WC(10-10) (P-6m2)/SrHfO3(010) (Pnma) contact / r²SCAN+rVV10 with HSE06 band edges (remark: this method failed a lab check: a barrier's change between two metals on one substrate) / n-type SBH: 3.03 eV / p-type SBH: 2.71 eV
SrSn2As2(0001) (R-3m)/HfO2(111) (Fm-3m) contact / r²SCAN+rVV10 with HSE06 band edges (remark: this method failed a lab check: a barrier's change between two metals on one substrate) / n-type SBH: 1.19 eV / p-type SBH: 4.24 eV
P63/mmc Ti(10-10) on Cmcm DyCl3(001) / r²SCAN+rVV10 with HSE06 band edges (remark: this method failed a lab check: a barrier's change between two metals on one substrate; 4f levels left out) / n-type SBH: 1.08 eV / p-type SBH: 3.71 eV
YbHg(100) (Pm-3m)/KLaO2(10-14) (R-3m) contact / r²SCAN+rVV10 with HSE06 band edges (remark: this method failed a lab check: a barrier's change between two metals on one substrate) / n-type SBH: 0.219 eV / p-type SBH: 4.91 eV
TaB2(0001) (P6/mmm)/CaMoO4(101) (I4_1/a) contact / r²SCAN+rVV10 with HSE06 band edges (remark: this method failed a lab check: a barrier's change between two metals on one substrate) / n-type SBH: 0.436 eV / p-type SBH: 4.38 eV
HfTe5(010) (Cmcm)/Ge(111) (Fd-3m) contact / r²SCAN+rVV10 with HSE06 band edges (remark: this method failed a lab check: a barrier's change between two metals on one substrate) / n-type SBH: 0.716 eV / p-type SBH: -0.0455 eV
Nb3Se4(10-10) (P6_3/m)/SiC2N4(100) (Pn-3m) contact / r²SCAN+rVV10 with HSE06 band edges (remark: this method failed a lab check: a barrier's change between two metals on one substrate) / n-type SBH: 2.79 eV / p-type SBH: 2.77 eV
Mn5Ge3(0001) (P6_3/mcm)/RbErO2(0001) (R-3m) contact / r²SCAN+rVV10 with HSE06 band edges (remark: this method failed a lab check: a barrier's change between two metals on one substrate; 4f levels left out) / n-type SBH: 2.44 eV / p-type SBH: 2.65 eV
GaAs(110)/RhGe interface / r²SCAN with HSE06 band edges (remark: this method failed a lab check: a barrier's change between two contacts on one III–V crystal; this method failed a lab check: a barrier's change between two nitrides or other such compounds on Si or Ge) / n-type SBH: 0.678 eV / p-type SBH: 0.547 eV
In(101) (I4/mmm)/GeTe(11-20) (R3m) contact / r²SCAN+rVV10 with HSE06 band edges (remark: this method failed a lab check: a barrier's change between two metals on one substrate) / n-type SBH: 0.569 eV
Cu(110) (Fm-3m)/PtAs2(110) (Pa-3) contact / r²SCAN+rVV10 with HSE06 band edges (remark: this method failed a lab check: a barrier's change between two metals on one substrate) / n-type SBH: 0.385 eV
Ti5Se4(100) (I4/m)/BaTiO3(11-20) (R3m) contact / r²SCAN+rVV10 with HSE06 band edges (remark: this method failed a lab check: a barrier's change between two metals on one substrate) / n-type SBH: 0.216 eV / p-type SBH: 3.45 eV
Ir(001) on Al2O3(11−20) (corundum structure) / r²SCAN+rVV10 with HSE06 band edges / n-type SBH: 3.77 eV
InGaAs2(110)/IrSi interface / r²SCAN with HSE06 band edges (remark: this method failed a lab check: a barrier's change between two contacts on one III–V crystal; this method failed a lab check: a barrier's change between two nitrides or other such compounds on Si or Ge) / n-type SBH: -0.227 eV / p-type SBH: 0.745 eV
AlP(001)/Pd2Si interface / r²SCAN with HSE06 band edges (remark: this method failed a lab check: a barrier's change between two contacts on one III–V crystal; this method failed a lab check: a barrier's change between two nitrides or other such compounds on Si or Ge) / n-type SBH: 0.821 eV / p-type SBH: 1.44 eV
Pt(100) (Fm-3m)/Ca4As2O(001) (I4/mmm) contact / r²SCAN+rVV10 with HSE06 band edges (remark: this method failed a lab check: a barrier's change between two metals on one substrate) / n-type SBH: 0.537 eV / p-type SBH: 1.32 eV
Ag(100) (Fm-3m)/AgLaOS(102) (P4/nmm) contact / r²SCAN+rVV10 with HSE06 band edges (remark: this method failed a lab check: a barrier's change between two metals on one substrate) / n-type SBH: 1.13 eV / p-type SBH: 1.26 eV
Ag(110) (Fm-3m)/CaCrO4(101) (I4_1/amd) contact, coincidence cell 4 / r²SCAN+rVV10 with HSE06 band edges (remark: this method failed a lab check: a barrier's change between two metals on one substrate) / n-type SBH: 0.297 eV / p-type SBH: 3.26 eV
InP(001)/AuAl2 interface / r²SCAN with HSE06 band edges (remark: this method failed a lab check: a barrier's change between two contacts on one III–V crystal; this method failed a lab check: a barrier's change between two nitrides or other such compounds on Si or Ge) / n-type SBH: 0.401 eV / p-type SBH: 0.936 eV
Sb2Te(0001) (P-3m1)/SiGe(110) (F-43m) contact / r²SCAN+rVV10 with HSE06 band edges (remark: this method failed a lab check: a barrier's change between two metals on one substrate) / n-type SBH: 0.703 eV / p-type SBH: 0.305 eV
Ti5Si4(100) (P4_12_12)/La2O3(0001) (P-3m1) contact / r²SCAN+rVV10 with HSE06 band edges (remark: this method failed a lab check: a barrier's change between two metals on one substrate) / n-type SBH: 1.68 eV / p-type SBH: 3.60 eV
amorphous Hf2La2O7 on GaN / r²SCAN with hybrid band edges (remark: a learned potential made the glass; this method failed a lab check: barrier for electrons) / electron tunneling barrier: 1.92 eV
TbZn(110) (Pm-3m)/Bi2MgO6(110) (P4_2/mnm) contact / r²SCAN+rVV10 with HSE06 band edges (remark: this method failed a lab check: a barrier's change between two metals on one substrate; 4f levels left out) / n-type SBH: -1.10 eV / p-type SBH: 2.17 eV
Zr5Al3C(10-10) (P6_3/mcm)/InP(110) (F-43m) contact / r²SCAN+rVV10 with HSE06 band edges (remark: this method failed a lab check: a barrier's change between two metals on one substrate) / n-type SBH: 0.0817 eV / p-type SBH: 1.30 eV
VN(100) (Fm-3m)/BaWO4(001) (I4_1/a) contact / r²SCAN+rVV10 with HSE06 band edges (remark: this method failed a lab check: a barrier's change between two metals on one substrate) / n-type SBH: 1.42 eV / p-type SBH: 4.80 eV
Cu(100) (Fm-3m)/AsS2(100) (P2_1) contact / r²SCAN+rVV10 with HSE06 band edges (remark: this method failed a lab check: a barrier's change between two metals on one substrate) / n-type SBH: 0.982 eV / p-type SBH: 1.07 eV
Pm-3m RuAl(110) on Ama2 Sr2GeSe4(100), fit 2 / r²SCAN+rVV10 with HSE06 band edges (remark: this method failed a lab check: a barrier's change between two metals on one substrate) / n-type SBH: 1.12 eV / p-type SBH: 1.52 eV
Ag(110) (Fm-3m)/CaSnO3(001) (Pnma) contact, coincidence cell 2 / r²SCAN+rVV10 with HSE06 band edges (remark: this method failed a lab check: a barrier's change between two metals on one substrate) / n-type SBH: 1.17 eV / p-type SBH: 3.04 eV
Dy(0001) (P6_3/mmc)/GeSe(100) (Pnma) contact / r²SCAN+rVV10 with HSE06 band edges (remark: this method failed a lab check: a barrier's change between two metals on one substrate; 4f levels left out) / n-type SBH: 0.0165 eV / p-type SBH: 1.32 eV
Fm-3m Pd(100) on Ia-3 Lu2O3(100) / r²SCAN+rVV10 with HSE06 band edges (remark: this method failed a lab check: a barrier's change between two metals on one substrate) / n-type SBH: 3.28 eV / p-type SBH: 2.43 eV
C2/m CoGe(100) on F-43m SiC(110) / r²SCAN+rVV10 with HSE06 band edges (remark: this method failed a lab check: a barrier's change between two metals on one substrate) / n-type SBH: 0.493 eV / p-type SBH: 1.73 eV
a-BeSiO3 gate dielectric on GaN / r²SCAN with hybrid band edges (remark: a learned potential made the glass; this method failed a lab check: barrier for electrons) / electron tunneling barrier: 4.30 eV